Calculated properties

formula  symmetry  theory  remark  mixing energy relative to Mo4SSe4Te3 and Pt4SSe4Te3 in the Pm structure [meV/atom]
MoPt3SSe4Te3  #6  MACE-MPA-0 (machine-learned potential)  doubtful: it includes the strain energy of another functional's geometry  55.11